Calculated properties

* Sr2AsBr in R-3m, +3.6% equibiaxial strain in (0001): PBE0 theoretical band gap 2.71 eV
* ZrNi$_4$Ag in F$\bar{4}$3m, -1.2% biaxial strain parallel to (001): MN12-SX theoretical band gap 0.00 eV
* YAlF$_6$ in Fm$\bar{3}$m, +1.5% biaxial strain parallel to (001): HSE06 hybrid DFT theoretical band gap 9.39 eV
* AuSb in P2$_1$/m: HSE12s theoretical band gap 0.00 eV